First-principles data

LiHfCoGe (space group F-43m) / DFT (r2SCAN) / lowest Γ-point phonon frequency excluding acoustic modes (imaginary reported as negative) 186.9 1/cm
Zr4C2NO (space group #166) / SevenNet-l3i5 (machine-learned potential) / lowest Γ-point phonon frequency excluding acoustic modes (imaginary reported as negative) 82.16 1/cm